Calculated properties

Calculations on orthorhombic BaCr2O4 (space group Pmmn) with Boltzmann equation in r2SCAN+U (remark: without scattering by spins) yield a κL,max/κL,min at 600 K from the r²SCAN+U phonon BTE of 2.64, a lowest directional κL at 600 K (r2SCAN+U, phonon BTE) of 3.66 W/m·K and a r2SCAN+U direction-averaged lattice thermal conductivity κL at 600 K of 7.50 W/m·K.
Calculations on orthorhombic YCrGeO5 (space group Pbam) with Boltzmann equation in r2SCAN+U (remark: without scattering by spins) yield a κL,max/κL,min at 600 K from the r²SCAN+U phonon BTE of 1.46, a lowest directional κL at 600 K (r2SCAN+U, phonon BTE) of 3.29 W/m·K and a r2SCAN+U direction-averaged lattice thermal conductivity κL at 600 K of 4.10 W/m·K.
With Boltzmann equation in r2SCAN+U, we obtain for MgVO3 (space group Cmcm) (remark: without scattering by spins) a κL,max/κL,min at 600 K from the r²SCAN+U phonon BTE of 1.47, a lowest directional κL at 600 K (r2SCAN+U, phonon BTE) of 4.46 W/m·K and a r2SCAN+U direction-averaged lattice thermal conductivity κL at 600 K of 5.64 W/m·K.